Ga2B5N6As (space group Cm), neutral vacancy on the nitrogen sublattice (V_N) (site 5 of 6), 42-atom supercell, elemental reference states
functional: optB88-vdW
remark: doubtful: it includes the strain energy of another functional's geometry
formation energy: 2.70 eV

dizirconium silicide (Zr2Si) (space group I4/mcm), tin incorporated on the zirconium sublattice (Sn_Zr), 1 in every 16 substituted
functional: PBEsol
density of states within about 0.4 eV of the Fermi level: 0.588 states/eV per atom

SnRh6Sb (space group Fm-3m), neutral vacancy on the tin sublattice (V_Sn), cell size N_atoms = 32
functional: vdW-DF2
density of states within about 0.4 eV of the Fermi level: 1.054 states/eV per atom

Zr2HfS2Te4 (space group Cm)
functional: TM
remark: doubtful: it includes the strain energy of another functional's geometry
formation energy: -1.15 eV per atom

Ag3RuSc4 (space group P4/mmm)
functional: PBEsol
volume: 18.4 Å³ per atom

MnCdTl2F6 (space group Fm-3m)
functional: HSE06
computed widest gap near the Fermi level: 3.279 eV
computed gap between filled and empty levels: 3.279 eV
largest spin moment on one atom: 4.628 μB

La2Au4Ga3Si (space group C222), Cd substituting for Au (site 1 of 3), 1 in 12
functional: r²SCAN
lattice constant a: 6.302 Å
lattice constant b: 6.310 Å
lattice constant c: 10.40 Å
mean distance from the doped site to its 4 nearest neighbours: 2.714 Å
change in volume per atom: 0.507 %

GaCuPt2Sr (space group I-4m2), silver incorporated on the copper sublattice (Ag_Cu), 1 in every 5 substituted
functional: PBEsol
substitution energy: 0.27 eV

In4Ga3Sb7 (space group Imm2), Al substituting for In (site 1 of 4), 1 in 8
functional: HSE06
computed widest gap near the Fermi level: 0.462 eV
computed gap between filled and empty levels: 0.462 eV

Al6PtBa (space group P4/mmm), neutral hydrogen interstitial (H_i), 32-atom supercell, elemental reference states
functional: HSE06
remark: doubtful: it includes the strain energy of another functional's geometry
formation energy: 0.11 eV

double perovskite strontium aluminum tantalate (space group Fm-3m), silver incorporated on the tantalum sublattice (Ag_Ta), 1 in every 4 substituted
functional: r2SCAN+D3(BJ)
substitution energy: 13.66 eV

ScTi5Co6 (space group C2/m), Hf substituting for Ti (site 2 of 3), 1 in 10
functional: PBEsol
remark: doubtful: two programs disagree under PBEsol
net spin moment of the cell: 7.074 μB

Sc3PTe (010) (space group P21/m), 5.8 Å slab
functional: HSE06
work function: 3.22 eV

ordered InP0.25As0.5Sb0.25 (space group I-42m), titanium incorporated on the indium sublattice (Ti_In), 1 in every 16 substituted
functional: HSE06
computed gap between filled and empty levels: 0.837 eV
net spin moment of the cell: 1 μB
largest spin moment on one atom: 0.872 μB

AlCuPt (space group P-3m1)
functional: PBEsol
volume: 13.5 Å³ per atom

Ni5SnGe (space group P4/mmm), As substituting for Ge, 1 in 4
functional: PET-MAD-S 1.6 (machine-learned potential)
substitution energy: -0.43 eV